aq. H2O2 oxidation of Zn(OH)(H2O)2-SH (Zn-S bond, ZnS cluster model), 3 additional explicit water molecules, 1 M etchant, stepwise oxidation
functional: ωB97M-V/SMD//B3LYP-D4
remark: this method missed its lab check; probably too high, as this functional overestimates saddles with a long O-O bond; includes the metal's uptake of water; the metal may hold too few waters
Gibbs energy of the second transition state relative to the separated reactants (Zn-O forms, S-O forms, Zn-S breaks, O-O breaks and H transfer, 25 °C): 122.3 kJ/mol

cleavage of the Si–O bond in Si(OH)3-OH by aqueous HF2⁻, extra explicit waters: 4, etchant: 1 M, mechanism: associative
functional: r²SCAN-D4/SMD//B3LYP-D4
remark: this method missed its lab check; in ωB97M-V/SMD it lies below a neighboring minimum, so is no barrier from that side
Gibbs energy of the second transition state relative to the separated reactants (H transfer, 25 °C): 21.9 kJ/mol

aqueous cleavage of the Ge-Ge bond of GeH3-GeH3 (a cluster model of germanium) by OH⁻ with N(CH3)4⁺, direct reaction with 1 M pre-associated etchant without forming an adduct, 3 extra explicit solvent waters
functional: LC-ωPBE-D3(BJ)/SMD//B3LYP-D4
remark: this method missed its lab check; a structure keeps a stray imaginary mode
Gibbs energy of the second transition state relative to the separated reactants (H transfer, 25 °C): 106.5 kJ/mol

aqueous cleavage of the Si-B bond of SiH2(OH)-BH3⁻ (a cluster model of boron-doped silicon) by HF2⁻ with NH4⁺, direct reaction with 1 M pre-associated etchant without forming an adduct, 3 extra explicit solvent waters
functional: ωB97M-V/SMD//B3LYP-D4
remark: this method missed its lab check; no saddle was found, so a constrained structure stands in for it
Gibbs energy of the second transition state relative to the separated reactants (Si-F forms and Si-B breaks, 25 °C): 50.2 kJ/mol

aqueous In-P scission with HF as the etching species (InCl2(H2O)-PH2 cluster for InP), 3 extra explicit H2O, [etchant] = 1 M, incoming ligand coordinates to the metal first
functional: ωB97M-V/C-PCM//B3LYP-D4
remark: this method missed its lab check; no saddle was found, so a constrained structure stands in for it; includes the metal's uptake of water; the metal may hold too few waters
Gibbs energy of the second transition state relative to the separated reactants (In-F forms, 25 °C): 50.9 kJ/mol

Ti–O bond cleavage by F⁻ in the titanium silicate cluster model TiF3-OSi(OH)3 in aqueous solution, 3 extra explicit H2O, [etchant] = 1 M, incoming ligand coordinates to the metal first
functional: ωB97M-V/SMD//B3LYP-D4
remark: this method missed its lab check; the vibrations don't confirm a saddle; includes the metal's uptake of water; the metal may hold too few waters; forms with a further bridge, which can be much lower, were left out
Gibbs energy of the second transition state relative to the separated reactants (Ti-O breaks, 25 °C): -42.7 kJ/mol

the aqueous oxidation of the Ga-As bond of Ga(OH)2(H2O)-AsH2 (a cluster model of GaAs) by H2O2, 3 further explicit waters, etchant at 1 mol/L, multistep oxidation
functional: ωB97M-V/C-PCM//B3LYP-D4
remark: this method missed its lab check; probably too high, as this functional overestimates saddles with a long O-O bond; includes the metal's uptake of water; the metal may hold too few waters
Gibbs energy of the second transition state relative to the separated reactants (Ga-O forms, As-O forms, Ga-As breaks and O-O breaks, 25 °C): 120.3 kJ/mol

aqueous Y-O scission with H3PO4 as the etching species (Y(OH)2(H2O)-OY(OH)2(H2O) cluster for Y2O3), 3 extra explicit H2O, [etchant] = 1 M, incoming ligand coordinates to the metal first
functional: r²SCAN-D4/SMD//B3LYP-D4
remark: this method missed its lab check; in ωB97M-V/SMD it lies below a neighboring minimum, so is no barrier from that side; includes the metal's uptake of water; the metal may hold too few waters; forms with a further bridge, which can be much lower, were left out
Gibbs energy of the second transition state relative to the separated reactants (Y-O forms and H transfer, 25 °C): -149.2 kJ/mol
Gibbs energy of the third transition state relative to the separated reactants (Y-O breaks, 25 °C): -144.1 kJ/mol

the aqueous oxidation of the Si-Si bond of SiF3-SiH3 (a cluster model of silicon) by H2O2 with NH3, 3 further explicit waters, etchant at 1 mol/L, its parts already together, multistep oxidation
functional: ωB97M-V/C-PCM//B3LYP-D4
remark: this method missed its lab check; in ωB97M-V/SMD it lies below a neighboring minimum, so is no barrier from that side
Gibbs energy of the second transition state relative to the separated reactants (H transfer, 25 °C): 36.3 kJ/mol

aqueous cleavage of the Hf-O bond of Hf(OH)3-OAl(OH)2(H2O) (a cluster model of doped or mixed HfO2) by F⁻, 3 extra explicit H2O, [etchant] = 1 M, incoming ligand coordinates to the metal first
functional: r²SCAN-D4/SMD//B3LYP-D4
remark: this method missed its lab check; includes the metal's uptake of water; the metal may hold too few waters; forms with a further bridge, which can be much lower, were left out
Gibbs energy of the second transition state relative to the separated reactants (Hf-O breaks, 25 °C): -53.2 kJ/mol

Si–C bond cleavage by HF in the low-k organosilicate cluster model Si(CH3)(OH)2-CH3 in aqueous solution, reactants plus 3 explicit H2O, etchant conc. 1 M, dissociative mechanism
functional: r²SCAN-D4/SMD//B3LYP-D4
remark: this method missed its lab check; no saddle was found, so a constrained structure stands in for it
Gibbs energy of the second transition state relative to the separated reactants (Si-F forms and 2 H transfers, 25 °C): 112.1 kJ/mol

Si-O bond cleavage in Si(OH)3-OH by HF in aqueous solution, extra explicit waters: 4, etchant: 1 M, mechanism: associative
functional: r²SCAN-D4/SMD//B3LYP-D4
remark: this method missed its lab check; in ωB97M-V/SMD it lies below a neighboring minimum, so is no barrier from that side
Gibbs energy of the second transition state relative to the separated reactants (H transfer, 25 °C): 17.1 kJ/mol

reaction of H3O⁺(aq) with the InP model cluster In(OH)2(H2O)-PH2 that hydrolyzes the In–P bond, no additional explicit waters, 1 M etchant, hydrolysis path
functional: r²SCAN-D4/SMD//B3LYP-D4
remark: this method missed its lab check; in ωB97M-V/SMD it lies below a neighboring minimum, so is no barrier from that side; includes the metal's uptake of water; the metal may hold too few waters; with so few waters the separated reactants lie too high, so the etchant seems too reactive
Gibbs energy of the second transition state relative to the separated reactants (In-P breaks, 25 °C): -23.7 kJ/mol

the aqueous cleavage of the Si-Cl bond of Si(SiH3)3-Cl (a cluster model of silicon after a halogen's etch) by OH⁻, 4 further explicit waters, etchant at 1 mol/L, associative path
functional: ωB97M-V/SMD//B3LYP-D4
remark: this method missed its lab check; in ωB97M-V/SMD it lies below a neighboring minimum, so is no barrier from that side
Gibbs energy of the second transition state relative to the separated reactants (Si-Cl breaks and 2 H transfers, 25 °C): 10.3 kJ/mol

In-P bond breaking by H2O in the water-solvated In(OH)2(H2O)-PH2 cluster model of InP, microsolvated by 6 additional waters, hydrolysis in pure water
functional: LC-ωPBE-D3(BJ)/SMD//B3LYP-D4
remark: this method missed its lab check; in ωB97M-V/SMD it lies below a neighboring minimum, so is no barrier from that side; includes the metal's uptake of water; the metal may hold too few waters
Gibbs energy of the second transition state relative to the separated reactants (In-P breaks, 25 °C): 11.0 kJ/mol

splitting of the Ti–N bond of TiF3-NHTi(OH)3 (a molecular model of the oxidised surface of titanium nitride) on reaction with H3PO4 in water, 3 extra explicit H2O, [etchant] = 1 M, incoming ligand coordinates to the metal first
functional: ωB97M-V/C-PCM//B3LYP-D4
remark: this method missed its lab check; no saddle was found, so a constrained structure stands in for it; includes the metal's uptake of water; the metal may hold too few waters; forms with a further bridge, which can be much lower, were left out
Gibbs energy of the second transition state relative to the separated reactants (Ti-N breaks, 25 °C): -85.7 kJ/mol

aq. H2O2 oxidation of Zn(OH)(H2O)2-TeH (Zn-Te bond, ZnTe cluster model), 3 additional explicit water molecules, 1 M etchant, stepwise oxidation
functional: ωB97M-V/C-PCM//B3LYP-D4
remark: this method missed its lab check; probably too high, as this functional overestimates saddles with a long O-O bond; includes the metal's uptake of water; the metal may hold too few waters
Gibbs energy of the second transition state relative to the separated reactants (Te-O forms, Zn-Te breaks, O-O breaks and H transfer, 25 °C): 83.4 kJ/mol

rupture of the Si–Cl bond of the post-halogen-etch silicon model cluster Si(SiH3)3–Cl by HF(aq), extra explicit waters: 3, etchant: 1 M, mechanism: associative
functional: ωB97M-V/SMD//B3LYP-D4
remark: this method missed its lab check; no saddle was found, so a constrained structure stands in for it
Gibbs energy of the second transition state relative to the separated reactants (Si-Cl breaks, 25 °C): 10.5 kJ/mol

aqueous-phase Sn–O bond scission by HF + H3O⁺ in the SnO model cluster Sn(OH)-OSnOH, 3 additional explicit water molecules, 1 M preassociated etchant, incoming ligand binds to the metal first
functional: r²SCAN-D4/SMD//B3LYP-D4
remark: this method missed its lab check; no saddle was found, so a constrained structure stands in for it; includes the metal's uptake of water; the metal may hold too few waters; forms with a further bridge, which can be much lower, were left out
Gibbs energy of the second transition state relative to the separated reactants (Sn-O breaks, 25 °C): -122.7 kJ/mol

aqueous-phase Si–O bond scission by HF + H3O⁺ in the SiO2 model cluster Si(OH)3-OSi(OSiH3)3, associative route in 1 M pre-associated etchant with 3 extra explicit solvent waters
functional: ωB97M-V/C-PCM//B3LYP-D4
remark: this method missed its lab check; in ωB97M-V/SMD it lies below a neighboring minimum, so is no barrier from that side
Gibbs energy of the second transition state relative to the separated reactants (H transfer, 25 °C): 33.6 kJ/mol

wet-etch step in which H3PO4 cleaves the Si-O bond of Si(CH2CH2CF3)(OH)2-OSiH3, a cluster representing a low-κ film or a silane monolayer, in aqueous solution, extra explicit waters: 3, etchant: 1 M, mechanism: associative
functional: ωB97M-V/C-PCM//B3LYP-D4
remark: this method missed its lab check; in ωB97M-V/SMD it lies below a neighboring minimum, so is no barrier from that side
Gibbs energy of the second transition state relative to the separated reactants (Si-O breaks, 25 °C): 63.4 kJ/mol

aqueous-phase Si–N bond scission by HF + H3O⁺ in the SiCN model cluster SiF3-NHCH3, associative route in 1 M pre-associated etchant with 3 extra explicit solvent waters
functional: LC-ωPBE-D3(BJ)/SMD//B3LYP-D4
remark: this method missed its lab check; no saddle was found, so a constrained structure stands in for it
Gibbs energy of the second transition state relative to the separated reactants (Si-F forms and H transfer, 25 °C): -24.0 kJ/mol

HO2⁻-mediated scission of Ti-N in Ti(OH)3-NHTi(OH)3 (oxidised-surface cluster model of Ti nitride) in water, without breaking the O-O bond of HO2⁻, 3 extra explicit H2O, [etchant] = 1 M, incoming ligand coordinates to the metal first
functional: LC-ωPBE-D3(BJ)/SMD//B3LYP-D4
remark: this method missed its lab check; in ωB97M-V/SMD it lies below a neighboring minimum, so is no barrier from that side; includes the metal's uptake of water; the metal may hold too few waters; forms with a further bridge, which can be much lower, were left out
Gibbs energy of the second transition state relative to the separated reactants (H transfer, 25 °C): -60.2 kJ/mol

the aqueous cleavage of the Ge-O bond of Ge(OH)3-OGe(OH)3 (a cluster model of GeO2) by H3PO4, 6 further explicit waters, etchant at 1 mol/L, associative path
functional: ωB97M-V/SMD//B3LYP-D4
remark: this method missed its lab check; in ωB97M-V/SMD it lies below a neighboring minimum, so is no barrier from that side
Gibbs energy of the second transition state relative to the separated reactants (H transfer, 25 °C): 28.9 kJ/mol

the aqueous cleavage of the Sc-O bond of ScCl2(H2O)-OSc(OH)2(H2O) (a cluster model of Sc2O3) by H3PO4, 3 further explicit waters, etchant at 1 mol/L, a path on which the metal first binds the new group
functional: r²SCAN-D4/SMD//B3LYP-D4
remark: this method missed its lab check; in ωB97M-V/SMD it lies below a neighboring minimum, so is no barrier from that side; includes the metal's uptake of water; the metal may hold too few waters; forms with a further bridge, which can be much lower, were left out
Gibbs energy of the second transition state relative to the separated reactants (H transfer, 25 °C): -130.6 kJ/mol

wet-etch step in which aqueous OH⁻ breaks the Si-H bond of the silicon model cluster SiH(SiH3)2-H, extra explicit waters: 2, etchant: 1 M, mechanism: associative
functional: DLPNO-CCSD(T)/CBS//B3LYP-D4 plus ωB97M-V/SMD solvation
remark: this method missed its lab check; no saddle was found, so a constrained structure stands in for it
Gibbs energy of the second transition state relative to the separated reactants (Si-H breaks, 25 °C): 63.3 kJ/mol

the aqueous cleavage of the Sn-O bond of Sn(CH3)(OH)2-OSn(OH)2CH3 (a cluster model of a tin-oxo resist) by H3PO4, 3 further explicit waters, etchant at 1 mol/L, a path on which the metal first binds the new group
functional: ωB97M-V/SMD//B3LYP-D4
remark: this method missed its lab check; no saddle was found, so a constrained structure stands in for it; includes the metal's uptake of water; the metal may hold too few waters; forms with a further bridge, which can be much lower, were left out
Gibbs energy of the second transition state relative to the separated reactants (Sn-O breaks, 25 °C): -24.7 kJ/mol

aqueous Hf-O scission with H2O2 as the etching species (no O-O cleavage, Hf(OH)F2-OHf(OH)3 cluster for HfO2), 3 extra explicit H2O, [etchant] = 1 M, incoming ligand coordinates to the metal first
functional: r²SCAN-D4/SMD//B3LYP-D4
remark: this method missed its lab check; in ωB97M-V/SMD it lies below a neighboring minimum, so is no barrier from that side; includes the metal's uptake of water; the metal may hold too few waters; forms with a further bridge, which can be much lower, were left out
Gibbs energy of the second transition state relative to the separated reactants (H transfer, 25 °C): -114.9 kJ/mol

HF-mediated aqueous cleavage of the Hf-O bond, doped/mixed HfO2 cluster model Hf(OH)3-OZr(OH)3, 3 extra explicit H2O, [etchant] = 1 M, incoming ligand coordinates to the metal first
functional: ωB97M-V/C-PCM//B3LYP-D4
remark: this method missed its lab check; includes the metal's uptake of water; the metal may hold too few waters; forms with a further bridge, which can be much lower, were left out
Gibbs energy of the second transition state relative to the separated reactants (Hf-O breaks, 25 °C): -129.0 kJ/mol

the aqueous cleavage of the Si-Si bond of Si(OH)3-Si(GeH3)3 (a cluster model of SiGe) by HF2⁻, 3 further explicit waters, etchant at 1 mol/L, associative path
functional: ωB97M-V/C-PCM//B3LYP-D4
remark: this method missed its lab check; the vibrations don't confirm a saddle
Gibbs energy of the second transition state relative to the separated reactants (Si-Si breaks, 25 °C): 29.7 kJ/mol

H3O⁺-mediated Si–C bond hydrolysis in Si(OH)3–CH3 (low-k SiCOH cluster model) in aqueous solution, reactants plus 2 explicit H2O, etchant conc. 1 M, dissociative mechanism
functional: PBE0-D3(BJ)/SMD//B3LYP-D4
remark: this method missed its lab check; in ωB97M-V/SMD it lies below a neighboring minimum, so is no barrier from that side; probably too high, as the hydronium must stay beside the bond
Gibbs energy of the second transition state relative to the separated reactants (H transfer, 25 °C): 129.6 kJ/mol

HF2⁻ attack on a Si(GeH3)3-OH cluster representing SiGe with Si–O bond rupture in aqueous medium, extra explicit waters: 3, etchant: 1 M, mechanism: associative
functional: ωB97M-V/C-PCM//B3LYP-D4
remark: this method missed its lab check; in ωB97M-V/SMD it lies below a neighboring minimum, so is no barrier from that side
Gibbs energy of the second transition state relative to the separated reactants (Si-O breaks and H transfer, 25 °C): 41.5 kJ/mol